a regular Si-Si bond site in the near-interface region of SiO2 on (001)-oriented Si0.5Ge0.5 pseudomorphically strained to Si (1.5 Å into the Si0.5Ge0.5 from interface 1, at a site bonded to 1 Ge + 1 O + 2 Si) was studied in DFT-HSE06 (remark: one site in one model; shallow levels aren't counted), where its stable charge across the gap of Si0.5Ge0.5 equals 0.00 e.